{"compound": "tetragonal Bi1 Pd5 Si1", "space_group": "No. 123", "method": "DFT (r2SCAN)", "remark": "metallic, and in good metals electrons carry most of the heat", "ratio of bulk to shear moduli (K/G)": 3.61, "speed of sound (longitudinal) [km/s]": 4.33, "transverse wave speed cT [km/s]": 1.95, "Debye velocity [km/s]": 2.19, "θ_Debye [K]": 257, "minimum lattice thermal conductivity [W/(m K)]": 0.71}
{"compound": "Sr2MnSnSe5", "space_group": "Cmc21", "method": "r²SCAN+rVV10 shifted to the HSE06 gap", "refractive index for 589 nm light polarised parallel to the a-axis": 3.02, "refractive index n along [010] at λ = 589 nm": 2.87, "refractive index at 589 nm for light polarized along c": 3.19}
{"compound": "trigonal Cd1 Cl6 Ir1 K1", "space_group": "No. 149", "method": "r²SCAN+rVV10", "B0 [GPa]": 22}
{"compound": "monoclinic In5 Ni2 Sc4", "space_group": "No. 10", "method": "DFT (r2SCAN)", "mean Bader charge on scandium atoms [e]": 1.47, "mean Bader charge on nickel atoms [e]": -1.36, "mean Bader charge on indium atoms [e]": -0.63}
{"compound": "trigonal Ba3 Mn2 O9 Pu1", "space_group": "No. 164", "method": "r²SCAN+U", "n(Pu 5f) per atom summed over filled states": 4.8, "occupied Pu 5f band center relative to the Fermi level [eV]": -2.18, "n(O 2p) per atom summed over filled states": 5.0, "occupied O 2p band center relative to the Fermi level [eV]": -2.85}
{"compound": "tetragonal Cu2 La4 N1", "space_group": "No. 139", "method": "DFT (r2SCAN)", "DOS at the Fermi level [per eV per atom]": 0.91}
{"compound": "orthorhombic Au3 Ba4 Br1", "space_group": "No. 65", "method": "DFT (r2SCAN)", "mean atomic volume [Å³ per atom]": 38}
{"compound": "IrPd4Pt4", "space_group": "I4/mmm", "method": "DFT (r2SCAN)", "average Bader volume of Ir [Å^3]": 15.2, "average Bader volume of Pd [Å^3]": 14.1, "average Bader volume of Pt [Å^3]": 15.9}